GGA-PBEsol run on Pb4S3Te in Cm finished: mean bond length between the Pb site and its 4 nearest neighbours = 2.930 Å
GGA-PBE run on Al2BGa3N6 in P3m1 finished: CBM effective mass = 0.26 m0
GGA-PBE run on Al2LaO6Y in I-42m, -2% biaxial strain parallel to (001) (remark: doubtful) finished: hole effective mass (harmonic mean over directions) = 0.971 m0
GGA-PBEsol run on MgZnO2 in P3m1, +2% biaxial strain in the (0001) plane, other dimensions held finished: average nearest-neighbor distance = 2.002 Å, shortest bond length from O to its first coordination sphere = 1.992 Å, first-shell O bond distance (max.) = 2.017 Å